Simulation summary

A Zn atom (bonded to 4 O at 1.91 to 2.01 Å) in amorphous ternary oxide containing indium and zinc in a mole ratio of 1 to 1 (defect-free quenched configuration #5) was studied in r2SCAN with semicore states (remark: such values missed their lab check; a learned potential made the glass; the sign means little, as η is near 1), where its C_Q (e²qQ/h) of ⁶⁷Zn equals 13.8 MHz.
A Zn atom (bonded to 4 O; 2.78 Å from the defect) at interstitial H (charge -1; as a hydroxyl; nearest metals Ga at 2.4 Å, Zn at 2.6 Å, Zn at 2.7 Å, Zn at 2.8 Å and Zn at 2.8 Å) in amorphous ternary oxide containing gallium and zinc in a mole ratio of 1 to 5 was studied in r2SCAN meta-GGA (remark: such values missed their lab check; a learned potential made the glass; metals trap two of the electrons, and in HSE06 such forms are almost never as stable as charge +1; includes a lasting rearrangement of the glass), where its C_Q (e²qQ/h) of ⁶⁷Zn equals 27.4 MHz and its electric field gradient asymmetry parameter equals 0.53.
Within LAK on r2SCAN geometries, a Zn atom (bonded to 5 O at 2.02 to 2.24 Å) in amorphous ternary oxide containing indium and zinc in a mole ratio of 2 to 1 (defect-free quenched configuration #8) (remark: such values missed their lab check; a learned potential made the glass) is found to have a C_Q (e²qQ/h) of ⁶⁷Zn of -14.8 MHz.
Within HSE06 on r2SCAN geometries, a Zn atom (bonded to 4 O; 2.99 Å from the defect) at interstitial H (charge -1; as a hydroxyl; nearest metals Zn at 2.6 Å, Zn at 2.6 Å, Zn at 2.6 Å, Ga at 2.6 Å and Zn at 2.8 Å) in amorphous phase of In-Ga-Zn-O with 1:3:6 cation stoichiometry (remark: such values missed their lab check; a learned potential made the glass; it may ionize in a larger cell; metals trap two of the electrons, and in HSE06 such forms are almost never as stable as charge +1; includes a lasting rearrangement of the glass) is found to have a C_Q (e²qQ/h) of ⁶⁷Zn of 23.7 MHz.
A Zn atom (bonded to 4 O; to 5 O without the defect; 2.70 Å from the defect) at an O vacancy (charge +2; the missing O was bonded to 1 Ga and 3 Zn; nearest metals Ga at 2.2 Å, Zn at 2.7 Å, Zn at 2.8 Å, Zn at 2.8 Å and Zn at 3.1 Å) in amorphous ternary oxide containing gallium and zinc in a mole ratio of 1 to 1 was studied in LAK on r2SCAN geometries (remark: such values missed their lab check; a learned potential made the glass; includes a lasting rearrangement of the glass), where its C_Q (e²qQ/h) of ⁶⁷Zn equals -17.1 MHz.
A Zn atom (bonded to 4 O; 3.79 Å from the defect) at an O vacancy holding one H (charge -1; as H on metal; the missing O was bonded to 4 Zn; nearest metals Zn at 1.7 Å, Zn at 1.8 Å, Zn at 1.9 Å, Zn at 2.1 Å and Zn at 3.2 Å) in amorphous ternary oxide containing indium and zinc in a mole ratio of 1 to 5 was studied in HSE06 on r2SCAN geometries (remark: such values missed their lab check; a learned potential made the glass; it may ionize in a larger cell; metals trap two of the electrons, and in HSE06 such forms are almost never as stable as charge +1), where its C_Q (e²qQ/h) of ⁶⁷Zn equals -24.1 MHz.
A Zn atom (bonded to 4 O; 3.50 Å from the defect) at an O vacancy (charge +2; the missing O was bonded to 1 Ga and 2 Zn; nearest metals Zn at 2.4 Å, Ga at 2.4 Å, Zn at 3.0 Å, Zn at 3.2 Å and Zn at 3.5 Å) in amorphous ternary oxide containing gallium and zinc in a mole ratio of 1 to 2 was studied in LAK on r2SCAN geometries (remark: such values missed their lab check; a learned potential made the glass; the sign means little, as η is near 1), where its C_Q (e²qQ/h) of ⁶⁷Zn equals 32.1 MHz.